Within hybrid DFT (HSE06), Os at the Si position in alpha-quartz SiO2 in No. 154 (charge +2, spin 1, about C2 symmetry, nucleus: Si with 4 O at 1.58 to 1.72 Å, 3.27 Å from the atom with the most spin, mean of 2 alike) (remark: the ground state is unsure) is found to have an atomic spin population (Voronoi partitioning) of 0.005 electrons, an atomic s spin population ρ_s (PAW sphere) of 0.001 electrons, an integrated p spin density inside the atomic PAW sphere of 0.002 electrons and a d-orbital spin population in the atom's PAW sphere of 0.002 electrons.
Within hybrid DFT (HSE06), Mg at the Si position paired with Ti at the Si position in 4H-SiC in No. 186 (4H polytype, charge -1, spin 1/2, on the quasi-cubic site of Si and the quasi-cubic site of Si, about C1 symmetry, nucleus: Ti with 4 C at 1.92 to 2.03 Å, part of the defect, 4.97 Å from the atom with the most spin) is found to have an atomic spin population (Voronoi partitioning) of 0.036 electrons and a d-orbital spin population in the atom's PAW sphere of 0.037 electrons.
N on O's site next to Si on Y's site in cubic Y2O3 in Ia-3 (charge -1, spin 1/2, on the Y site with 6 O at a mean 2.28 Å, about C1 symmetry, nucleus: Si with 3 O at 1.69 to 1.73 Å and 1 N at 1.74 Å, part of the defect, 3.77 Å from the atom with the most spin) was studied in r²SCAN on HSE06 geometries (remark: this charge is never the stable one), where its atomic spin population (Voronoi partitioning) equals 0.005 electrons.
Within PBEsol on HSE06 geometries, Al on Zr's site next to F on O's site in HfZrO4 in Pc (polar orthorhombic phase, Hf and Zr in alternate (001) planes, charge -1, spin 1/2, on the O site with 1 Hf and 2 Zr at a mean 2.11 Å, about C1 symmetry, nucleus: Zr with 7 O at 2.06 to 2.29 Å, 3.49 Å from the atom with the most spin) is found to have an atomic spin population (Voronoi partitioning) of 0.084 electrons.
Au at the Ti position in antiferrodistortive TiSrO3 (charge -2, spin 1/2, about C1 symmetry, nucleus: Ti with 6 O at 1.82 to 2.07 Å, 3.9 Å from the atom with the most spin) was studied in hybrid DFT (HSE06) (remark: this charge is never the stable one; some of the distortion may be the host's own), where its atomic spin population (Voronoi partitioning) equals 0.028 electrons, its atomic s spin population ρ_s (PAW sphere) equals 0.002 electrons, its integrated p spin density inside the atomic PAW sphere equals 0.003 electrons and its d-orbital spin population in the atom's PAW sphere equals 0.030 electrons.
A substitutional Mg impurity in Ge-I (at the measured lattice, charge -1, spin 1/2, about Cs symmetry, nucleus: Ge with 4 Ge at 2.42 to 2.46 Å, 2.42 Å from the atom with the most spin, mean of 2 alike) was studied in r²SCAN on HSE06 geometries (remark: not fully relaxed; probably depends on the cell's size; sensitive to the k-mesh), where its atomic spin population (Voronoi partitioning) equals 0.019 electrons.
Within hybrid DFT (HSE06), Mg at the Si position paired with a Si-on-N antisite in beta-Si3N4 (charge -2, spin 1/2, on the N site with 3 Si at a mean 1.74 Å, about Cs symmetry, nucleus: Si with 3 N at 1.76 to 1.78 Å and 1 Si at 2.21 Å, 2.21 Å from the atom with the most spin, mean of 2 alike) is found to have an atomic spin population (Voronoi partitioning) of 0.035 electrons, an atomic s spin population ρ_s (PAW sphere) of -0.002 electrons, an integrated p spin density inside the atomic PAW sphere of -0.001 electrons and a d-orbital spin population in the atom's PAW sphere of 0.008 electrons.
Si at the Hf position paired with an interstitial Cu atom in monoclinic HfO2 in No. 14 (charge +2, spin 1/2, about C1 symmetry, nucleus: Si with 5 O at 1.65 to 1.84 Å and 1 Cu at 2.52 Å, part of the defect, 2.52 Å from the atom with the most spin) was studied in r²SCAN on HSE06 geometries, where its atomic spin population (Voronoi partitioning) equals -0.004 electrons.
Within PBEsol on HSE06 geometries, Cd at the Sn position in rutile SnO2 in No. 136 (charge -1, spin 1/2, about C2h symmetry, nucleus: Sn with 6 O at 1.99 to 2.08 Å, 2.04 Å from the atom with the most spin, mean of 2 alike) is found to have an atomic spin population (Voronoi partitioning) of -0.001 electrons.
A substitutional Au impurity paired with a substitutional Ge impurity in c-Si (charge 0, spin 3/2, about C3v symmetry, nucleus: Si with 4 Si at 2.36 Å, 5.94 Å from the atom with the most spin, mean of 6 alike) was studied in PBEsol on HSE06 geometries (remark: the ground state is unsure), where its atomic spin population (Voronoi partitioning) equals 0.034 electrons.
La at the Zr position paired with Sc at the Zr position in monoclinic ZrO2 in No. 14 (charge -1, spin 1/2, about C1 symmetry, nucleus: La with 7 O at 2.25 to 2.48 Å, part of the defect, 2.37 Å from the atom with the most spin) was studied in hybrid DFT (HSE06) (remark: this charge is never the stable one), where its atomic spin population (Voronoi partitioning) equals 0.022 electrons, its atomic s spin population ρ_s (PAW sphere) equals 0.003 electrons, its integrated p spin density inside the atomic PAW sphere equals 0.013 electrons, its d-orbital spin population in the atom's PAW sphere equals 0.004 electrons and its N_f↑ − N_f↓ in the atom's PAW sphere equals 0.003 electrons.
Within DD-PBE0 on HSE06 geometries, N on O's site next to Si on Hf's site in HfSiO4 in I41/amd (charge -2, spin 1/2, about C1 symmetry, nucleus: Hf with 7 O at 2.12 to 2.29 Å and 1 N at 2.15 Å, 3.05 Å from the atom with the most spin) is found to have an atomic spin population (Voronoi partitioning) of 0.003 electrons.